First-principles data

* BaCa2Sn3O9 [P4/mmm]: GGA-PBE hole mass (harmonic mean over directions) 1.500 m_e
* hexagonal close-packed Ta: EAM (force field) (remark: doubtful: it relaxed to a cell whose proportions differ from the given one's by over 8%; without LO-TO splitting) highest zone-center phonon 127 cm⁻¹
* HfSiC2 [P6_3mc]: r²SCAN formation energy -0.19 eV per atom
* Ti2NF2Cl [Pmmm], -2% uniaxial strain parallel to [010]: GGA-PBEsol longest distance from F to its first shell of neighbours 1.928 Å, mean transverse strain 0.217 %